Simulation summary

formula & method & C-H distance in the transition state (breaking bond) [Å] & magnitude of the transition state's imaginary frequency (rigid slab) [cm-1] & net Bader charge on the adsorbate in the transition state [e] & zero-point correction to the forward barrier [eV] \\
\hline
the reaction cyclo[C(CH(CH3)2)CH2CH2C(CH3)CHCH]* → cyclo[C(CH(CH3)2)CHCH2C(CH3)CHCH]* + H* on Ru(10-15) & rev-vdW-DF2 & 1.46 & 674 & -0.26 & -0.12 \\
the reaction CHNH* → CNH* + H* on Si-terminated Mo3Si(110) & rev-vdW-DF2 & 1.80 & 449 & -1.30 & -0.15 \\